Computed values

Crystal & Case & Functional & Remark & net unpaired spin on all chlorine atoms combined [electrons] & net unpaired spin on all fluorine atoms combined [electrons] & net unpaired spin on all oxygen atoms combined [electrons] & net unpaired spin on all zirconium atoms combined [electrons] \\
\hline
baddeleyite (ZrO$_2$) & F-Cl pair (F$_{O}$–Cl$_{O}$), charge state -1, total spin 1/2, O sites with CN = 3 (avg. O–Zr 2.09 Å) and CN = 3 (avg. 2.09 Å), point group ≈ C1 & hybrid DFT (HSE06) & this charge is never the stable one & 0.01 & 0.00 & 0.29 & 0.69 \\